Calculated properties

Task: estimate the PBEsol+U+SOC result for InMnOSe [P4/nmm].
Answer: net magnetization 1.01 μ_B/atom

Task: estimate the DFT-LDA result for CrCu<sub>2</sub>Cl<sub>6</sub> [R3].
Answer: net magnetization 0.22 μ_B/atom

Task: estimate the vdW-DF-C09 result for Al<sub>2</sub>Ir<sub>3</sub>Mn [P-3m1].
Answer: net magnetization 0.67 μ_B/atom

Q: What does DFT (PBEsol) give for Ti5Cu6Al [Immm]?
A: The net magnetization is 0.30 μ_B/atom.

Task: estimate the HSE06 hybrid DFT result for RuBaO<sub>4</sub> [I4<sub>1</sub>/amd].
Answer: net magnetization 0.00 μ_B/atom

Q: What does r2SCAN meta-GGA give for UCo5Si3 [P4/mmm] (+2.25% biaxial strain in the (001) plane) (remark: doubtful)?
A: The net magnetization is 0.45 μ_B/atom.

Q: What does TASK give for RaCrS2 [P4/nmm] (+4.5% biaxial strain in the (001) plane, other dimensions held)?
A: The net magnetization is 1.00 μ_B/atom.

Task: estimate the SCAN0 result for Mn<sub>2</sub>HfCa<sub>3</sub>O<sub>9</sub> [P-3m1].
Answer: net magnetization 0.00 μ_B/atom

Task: estimate the rVV10 result for fcc neptunium dihydride (remark: not the ground state).
Answer: net magnetization 1.31 μ_B/atom

Task: estimate the r2SCAN meta-GGA result for Bi<sub>2</sub>CuFeAg<sub>2</sub>O<sub>8</sub> [P-4].
Answer: net magnetization 0.25 μ_B/atom

Q: What does LDA+U give for ScCr2AlO6 [R3] (+0.8% uniaxial strain along [0001])?
A: The net magnetization is 0.60 μ_B/atom.

Task: estimate the r2SCAN+rVV10 result for MnV<sub>2</sub>S<sub>4</sub>Se<sub>2</sub> [P3m1].
Answer: net magnetization 0.54 μ_B/atom

Task: estimate the MVS result for Al<sub>2</sub>WCo<sub>2</sub> [I4/mmm].
Answer: net magnetization 0.80 μ_B/atom

Q: What does r2SCAN+D3(BJ) give for Mo<sub>3</sub>VSe<sub>6</sub>Te<sub>2</sub> [P3m1]?
A: The net magnetization is 0.08 μ_B/atom.

Task: estimate the BEEF-vdW result for Co<sub>2</sub>FeGe<sub>4</sub> [C2/m].
Answer: net magnetization 0.11 μ_B/atom

Task: estimate the HSE06 hybrid DFT result for CrSn<sub>2</sub>Te<sub>2</sub>F<sub>2</sub> [P-4m2] ((001) biaxial strain, ε = +1.5%) (remark: not the ground state).
Answer: net magnetization 0.00 μ_B/atom

Task: estimate the HSE06 hybrid DFT result for CoMg<sub>4</sub>STe<sub>4</sub> [I-4].
Answer: net magnetization 0.30 μ_B/atom

Q: What does DFT (PBEsol) give for spinel nickel germanate?
A: The net magnetization is 0.57 μ_B/atom.

Task: estimate the optPBE-vdW result for Pd<sub>2</sub>GdSi<sub>2</sub> [I4/mmm] (uniaxial ε_[001] = -4.5%, ε<sub>⊥</sub> = 0).
Answer: net magnetization 1.41 μ_B/atom

Q: What does DFT (PBEsol) give for C4Fe4U [I4/m] (remark: doubtful)?
A: The net magnetization is 0.40 μ_B/atom.

Task: estimate the r2SCAN meta-GGA result for PtCoSr<sub>3</sub>O<sub>6</sub> [R-3c].
Answer: net magnetization 0.27 μ_B/atom

Q: What does r2SCAN meta-GGA give for NiSeO4 [Cmcm] (remark: not the ground state)?
A: The net magnetization is 0.33 μ_B/atom.

Task: estimate the DFT (PBEsol) result for Pd<sub>4</sub>MnSc<sub>5</sub> [P4/mmm] (AFM, alternating (100) planes).
Answer: net magnetization 0.00 μ_B/atom

Task: estimate the OFR2 result for Cu<sub>6</sub>Ni<sub>6</sub>Ag<sub>2</sub>Co [Fmm2].
Answer: net magnetization 0.32 μ_B/atom